DFT results

bare Cu(111), MoCl5 adsorbed on a full inhibitor layer of butanethiol (bound by BuSH → C4H9S* + ½ H2; 6.1 per nm²), 1.48 nm² cell, gas at 10 Pa | transition-state theory on rev-vdW-DF2//r²SCAN+rVV10 (remark: not checked against measurements; the adsorbed precursor is ionized, so this holds only at about one per cell; with estimated vibrations) | common logarithm of the fraction of sites occupied by the intact molecule at equilibrium at 400 °C, disregarding reactions -5.9
polar o-phase (Pca21) Hf0.75Zr0.25O2 containing uncompensated O vacancies at a site concentration of 4.69%, no applied stress, one quasirandom Hf24Zr8O61 supercell, single-domain homogeneous reversal by way of the T phase (P4_2/nmc) | DFT-PBEsol (remark: the same calculation in r2SCAN+rVV10 missed its lab check; real films switch at far lower fields) | Ec (intrinsic, max. path slope, forward) 13.2 MV/cm | intrinsic coercive field for backward switching, from the steepest slope of the energy path 13.9 MV/cm